Simulation summary

Crystal, Symmetry, System, Method, Calculated band gap [eV]
ordered Cu3VS2Te0.5Se1.5, Cm, +1% biaxial strain in the (001) plane, HSE06, 1.64
strontium vanadium aluminum sulfide SrVAlS4, P4/nbm, -, r2SCAN+D3(BJ)-ATM, 0.86
magnesium tin oxide Mg2SnO4, C2/m, -, RS-DDH, 5.14
tungsten nickel phosphide WNiP, P-62m, -1.2% uniaxial strain along [0001], PBEsol, 0.00
Cs5KBi2, P-6m2, -, HSE06, 0.24
MnAu3Mg intermetallic, P2_1/m, -, HISS, 0.00
lead tin selenide PbSnSe2, Amm2, +2% uniaxial strain along [010], HSE06, 0.88
Mg6Ni2Ag intermetallic, P-3m1, on the lattice of Mg6Ir2Ag, MS2, 0.00